Pb₃S₄Se₂Sn₃ (P3m1), [0001] axis strained uniaxially by -1%
functional: LAK
remark: doubtful: it relaxed to a cell whose proportions differ from the given one's by over 8%
volume: 29.6 Å3/atom

HgMgTe₄Zn₂ (I4̄2m)
functional: SevenNet-0 (machine-learned potential)
volume: 32.4 Å3/atom

ZnWS4 (P2/c)
functional: optB88-vdW
volume: 21.0 Å3/atom

Ag₂CdGeSSeTe₂ (Cm)
functional: MACE-MPA-0 (machine-learned potential)
volume: 29.3 Å3/atom

Cu₂MgSnTe₄ (I4̄2m)
functional: r²SCAN+rVV10
volume: 29.5 Å3/atom

BiMgO₃ (R3̄)
functional: SevenNet-0 (machine-learned potential)
volume: 14.0 Å3/atom

Ir₃NiSi₂ (P4̄m2)
functional: SCAN+rVV10
volume: 13.8 Å3/atom

Ba2AuAs (Fm-3m)
functional: r2SCAN meta-GGA
volume: 31.8 Å3/atom

ullmannite-type IrSbSe (P2₁3)
functional: DFT (PBEsol)
volume: 19.7 Å3/atom

TiPd2Zn (I4/mmm)
functional: MACE-MPA-0 (machine-learned potential)
volume: 15.0 Å3/atom

LaNPtSi (P4/nmm)
functional: r²SCAN+SOC
volume: 16.7 Å3/atom

La₅PdSn₂ (I4/mmm)
functional: PET-OMAD-S (machine-learned potential)
volume: 28.1 Å3/atom